First-principles data

formula	case	theory	result
Ni-doped polar orthorhombic ZrO2 (Pca2₁) with Ni on 3.12% of cation sites and charge-compensating vacancies on 1.56% of O sites	unstressed, disorder represented by a single Zr31NiO63 quasirandom cell	r2SCAN+rVV10	effective CN of Ni 4.8; mean Ni bond length 2.038 Å; effective CN of Zr 6.6; mean Zr bond length 2.142 Å; effective CN of O 3.4; mean O bond length 2.139 Å
P21/c monoclinic phase of HfO2 with Ni dopants at 3.12% of cation sites and charge-neutralizing O vacancies at 1.56% of sites	unstressed, disorder represented by a single Hf31NiO63 quasirandom cell	r2SCAN+rVV10	effective CN of Ni 5.2; mean Ni bond length 2.083 Å; effective CN of Hf 6.7; mean Hf bond length 2.122 Å; effective CN of O 3.4; mean O bond length 2.122 Å
polar orthorhombic (Pca21) HfO2 with Ni on 9.38% of the cation sites and compensating vacancies on 4.69% of the O sites	stress-free, one quasi-random Hf29Ni3O61 cell	r2SCAN+rVV10	effective CN of Ni 4.9; mean Ni bond length 2.052 Å; effective CN of Hf 6.5; mean Hf bond length 2.119 Å; effective CN of O 3.4; mean O bond length 2.115 Å
P21/c monoclinic phase of HfO2 with Ni dopants at 6.25% of cation sites and charge-neutralizing O vacancies at 3.12% of sites	unstressed, disorder represented by a single Hf30Ni2O62 quasirandom cell	r2SCAN+rVV10	effective CN of Ni 5.3; mean Ni bond length 2.050 Å; effective CN of Hf 6.6; mean Hf bond length 2.118 Å; effective CN of O 3.4; mean O bond length 2.116 Å